{"formula": "La-substituted polar orthorhombic Hf0.5Zr0.5O2 with La on 6.25% of cation sites and 1.56% of the O sites vacant to compensate it", "case": "(001) film, -1% biaxial strain, Hf15Zr15La2O63 SQS cell, single domain, axis 1 = long axis, axis 3 ∥ P (fluorite reference)", "xc": "PBEsol", "remark": "not checked against measurements", "out-of-plane d33,f of a substrate-clamped film [pm/V]": -3.41}
{"formula": "polar orthorhombic (Pca21) ZrO2", "case": "(111) film at -2% biaxial strain, single domain, axis 1 the long one and 3 along the polarization as counted from fluorite", "xc": "PBEsol", "remark": "not checked against measurements", "out-of-plane d33,f of a substrate-clamped film [pm/V]": -3.43}
{"formula": "Ga-substituted polar orthorhombic Hf0.5Zr0.5O2 with Ga on 6.25% of cation sites and 1.56% of the O sites vacant to compensate it", "case": "(001) film, -1% biaxial strain, Hf15Zr15Ga2O63 SQS cell, single domain, axis 1 = long axis, axis 3 ∥ P (fluorite reference)", "xc": "r²SCAN+rVV10", "remark": "not checked against measurements", "out-of-plane d33,f of a substrate-clamped film [pm/V]": -2.09}
{"formula": "wurtzite GaN with Zn on 16.7% of the cation sites and Si on 16.7% of the cation sites", "case": "(0001) film at +2% biaxial strain, one quasi-random Ga32Zn8Si8N48 cell, single domain", "xc": "r²SCAN+rVV10", "remark": "this method missed its lab check", "out-of-plane d33,f of a substrate-clamped film [pm/V]": 2.83}
{"formula": "wurtzite AlN with B on 16.7% of the cation sites", "case": "(0001) film at +1% biaxial strain, one quasi-random Al40B8N48 cell, single domain", "xc": "PBEsol", "remark": "the same calculation in r2SCAN+rVV10 missed its lab check", "out-of-plane d33,f of a substrate-clamped film [pm/V]": 4.69}
{"formula": "wurtzite GaN alloyed with Gd at 8.33% of the cation sites", "case": "(0001) layer biaxially strained by 0%, one quasi-random Ga44Gd4N48 structure, one polar domain", "xc": "PBEsol", "remark": "the same calculation in r2SCAN+rVV10 missed its lab check", "out-of-plane d33,f of a substrate-clamped film [pm/V]": 3.24}
{"formula": "wurtzite AlN alloyed with La at 33.3% of the cation sites", "case": "(0001) layer biaxially strained by +1%, one quasi-random Al32La16N48 structure, one polar domain", "xc": "r²SCAN+rVV10", "remark": "this method missed its lab check", "out-of-plane d33,f of a substrate-clamped film [pm/V]": 5.38}
{"formula": "polar orthorhombic ZrO2 with Ge substituting for 6.25% of the cations", "case": "(001) film, 0% biaxial strain, Zr30Ge2O64 SQS cell, single domain, axis 1 = long axis, axis 3 ∥ P (fluorite reference)", "xc": "PBEsol", "remark": "not checked against measurements", "out-of-plane d33,f of a substrate-clamped film [pm/V]": -4.81}